Formula	Space group	Case	Theory	Remark	Result
monoclinic VSiO3	C2/c, no. 15	(001) surface plane, film thickness 7.4 Å	HSE03	not the ground state; doubtful: the gap is so narrow that the bands may be crossed or inverted	calculated bandgap 0.14 eV
orthorhombic Hg2Zn3Se4Te	Imm2, no. 44	(010) surface plane, film thickness 4.2 Å	DFT (r2SCAN)	-	surface energy per unit area 0.23 J/m^2
Fe2Al	I41/amd	(110) surface, 5.0 Å film	hybrid DFT (HSE06)	-	electronic density of states near the Fermi level (within about 0.2 eV) 0.293 states/eV per atom; near-E_F spin polarization 1.36 %; maximum local spin moment 3.106 μ_B
VFe8	I4/mmm	-	MACE-MPA-0 (machine-learned potential)	-	Hill shear modulus 91.06 GPa; Hill-averaged Young's modulus 236.7 GPa; elastic stiffness c11 290.9 GPa; elastic stiffness c12 152.3 GPa; elastic stiffness c13 155.9 GPa; elastic stiffness c33 265.6 GPa
rhombohedral Ir18FeSn17	R3m, no. 160	-	DFT (r2SCAN)	-	electronic density of states near the Fermi level (within about 0.4 eV) 0.417 states/eV per atom; near-E_F spin polarization -5.09 %; maximum local spin moment 3.488 μ_B
hexagonal V2ZnN	P6_3/mmc, no. 194	(10-10) surface plane, film thickness 5.0 Å	DFT (PBEsol)	-	surface energy per unit area 2.52 J/m^2
orthorhombic Ti6CO2	Pnnm, no. 58	(001) surface plane, film thickness 8.9 Å	r2SCAN+D3(BJ)-ATM	-	WF 3.13 eV
rhombohedral TiTaCo3Cu	R3m, no. 160	point defect Mn_Ti, 1 out of 4	DFT (PBEsol)	-	a-axis lattice constant 4.721 angstrom; lattice constant c 11.30 angstrom; average distance from the dopant site to its 16 nearest neighbors 2.756 angstrom; per-atom volume change ΔV/V_0 -0.799 %